Calculated properties

formula & space group & system & functional & remark & result \\
\hline
silicon (100)-(2×1) surface with one NH$_2$ group and one hydrogen atom per dimer and the groups lined up on one side of the row & - & band of the wag of NH2 bonded to Si (mixed with the Si-N stretch of NH2 bonded to Si; 4 modes per cell) at the reacting site before the step N-H* + HfCl4 → N-HfCl3* + HCl, A$_{cell}$ = 1.2 nm² & r²SCAN+rVV10 & - & harmonic wavenumber (intensity-weighted mean) 528 cm-1; harmonic wavenumber with D in place of H 419 cm-1 \\
SiO$_2$ (amorphous, surface OH: 4.1 nm⁻²) & - & gain peak (mostly the O-H stretch of weakly hydrogen-bonded OH bonded to Si) in the infrared difference spectrum (after less before, reacting groups only, field normal to the surface, 20 cm-1 line width) of the step O-H* + SiHCl3 → O-SiHCl2* + HCl, A$_{cell}$ = 1.5 nm² & r²SCAN+rVV10 & such values missed their lab check in r2SCAN+rVV10; one small patch, and a learned potential made the glass; the product may have lower forms & harmonic wavenumber 3700 cm-1 \\
β-Si$_3$N$_4$(0001) covered with NH$_2$ (6.0 nm⁻²) and NH (6.0 nm⁻²) & - & band of the scissor of NH2 bonded to Si (2 modes per cell) at the reacting site before the step N-H* + SiMe3Cl → N-SiMe3* + HCl, A$_{cell}$ = 1.5 nm² & r²SCAN+rVV10 & such values missed their lab check in r2SCAN+rVV10 & harmonic wavenumber (intensity-weighted mean) 1528 cm-1; harmonic wavenumber with D in place of H 1143 cm-1 \\
o-hafnium oxide & Pca2$_1$, #29 & H interstitial, charge +1, C1 symmetry, local vibrational mode: the 2nd highest of 3, a bend or wag of H across its bond to O & HSE06 at r²SCAN's lattice & - & harmonic wavenumber 977 cm-1 \\
H/Ge(100)-(2×1) at 1 ML coverage (one H on each dimerized Ge) & - & band of the bend of GeH bonded to three Ge (8 modes per cell) at the reacting site after the step Ge-H* + Hf(NEtMe)4 → Ge-Hf(NEtMe)3* + HNEtMe, A$_{cell}$ = 1.3 nm² & rev-vdW-DF2 & the product may have lower forms & harmonic wavenumber (intensity-weighted mean) 522 cm-1 \\
gallium nitride (GaN) & - & complex of a N interstitial and Ge on the Ga site, charge 0, Cs symmetry, local vibrational mode: the 5th highest of 5, in a phonon gap & DFT (r2SCAN) & its lab check passed, but had no case like this & harmonic wavenumber 372 cm-1; harmonic wavenumber (¹⁵N in place of ¹⁴N at the defect's N) 368 cm-1 \\
4H-silicon carbide & - & complex of a C interstitial and a C interstitial, 4H polytype, charge +2, Cs symmetry, local vibrational mode: the 2nd highest of 4 & PBEsol at r²SCAN's lattice & - & harmonic wavenumber 1375 cm-1 \\
zinc oxide (ZnO) & - & complex of a vacant O site and N on the O site, charge -1, Cs symmetry, local vibrational mode: the highest of 3 & DFT (r2SCAN) & its lab check passed, but had no case like this & harmonic wavenumber 637 cm-1; harmonic wavenumber (¹⁵N in place of ¹⁴N at the defect's N) 619 cm-1 \\
cubic diamond (carbon) & - & complex of a C interstitial and a C interstitial, charge +1, C2h symmetry, local vibrational mode: the 3rd highest of 5 found about its light atoms, shared by the defect's C and C & DFT (r2SCAN) & the defect has a further local mode, which wasn't calculated & harmonic wavenumber 1778 cm-1; harmonic wavenumber (¹³C in place of ¹²C at both of the defect's C) 1729 cm-1 \\